rVV10 gives Pt2ZnGa2 in P-3m1 an electronic density of states near the Fermi level (within about 0.4 eV) of 0.330 states/eV per atom. r2SCAN predicts that the (010) surface of Ta2Ni5 in Ibam (10.9 Å film) has a calculated electronic band gap of 0.00 eV. SevenNet-0 (machine-learned potential) predicts that an In substitutional on Ga (InGa) (site 1 of 4) in Ga4Al4NP7 in P1 (substitution level 1/8) has a substitution energy of 0.59 eV. PBEsol gives a Te substitutional on S (Te(S)) (4-fold site) in MgV4S8 in F-43m (substitution level 1/32) a net magnetic moment of the simulation cell (spin only) of 22.06 Bohr magnetons and a largest local magnetic moment (spin contribution) of 1.268 Bohr magnetons. r2SCAN predicts that a Mo substitutional on Si (MoSi) (site 2 of 2) in kyanite (Al2SiO5) (substitution level 1/4) (remark: doubtful) has a calculated widest gap in the density of states around EF of 2.662 eV. In experiments on undoped Al2SiO5 (kyanite, P-1), the band gap is 9.4 eV (300 K, normal-incidence specular reflectance). HSE06 predicts that a thin film exposing the (110) face of B4CO4 (slab thickness of about 12 Å, indexed in the ordered cell, O atoms nearest the surface replaced with Se) has a calculated electronic band gap of 2.53 eV. PBEsol predicts that PdRhNi2AsP in P4mm has an average volume per atom of 12.7 A^3/atom. r2SCAN gives a neutral missing Te atom (VTe) (next to 4 Zn) in Be2Zn2STe3 in P-4m2 (32-atom supercell) an average nearest-neighbor outward relaxation at the defect site of -0.390 Å. rev-vdW-DF2 gives V2Mo2S4TeSe3 in Pm an average volume per atom of 19.4 A^3/atom. rMS-RPBEl predicts that the (100) YZnRhGe2 surface in I-4m2 (8.0 Å thick layer) has an E_vac − EF of 3.55 eV. PET-OMAD-S (machine-learned potential) predicts that Pb3Hg3SeTeS4 in Cm has an arithmetic mean of the Voigt and Reuss shear moduli of 7.67 GPa, a polycrystalline Young's modulus (Hill) of 21.29 GPa, an ω_max(Γ) of the simulation cell of 283.4 cm^-1, a ΔE_mix vs. Cm Pb3Hg3SeTe5 and Cm Pb3Hg3SeS5 of 22.34 meV/atom, a Poisson's ratio (Hill) of 0.388 and a vL (polycrystal) of 2.350 km s⁻¹. MACE-MPA-0 (machine-learned potential) predicts that Ti3MoC4 in R-3m has a min. optical phonon freq. at Γ (imag. as negative) of 100.9 cm^-1.